ωB97M-V//ωB97X-D3(BJ) run on Sn(OH)₂ + O⁺ dissociation channel of isolated SnO(OH)₂⁺ (remark: not checked against measurements) finished: reaction energy for dissociation at 0 K = 6.49 eV
ωB97M-V//ωB97X-D3(BJ) run on gas-phase dissociation SiF2(SMe)⁻ → SiF(SMe) + F⁻ (remark: not checked against measurements) finished: reaction energy for dissociation at 0 K = 3.47 eV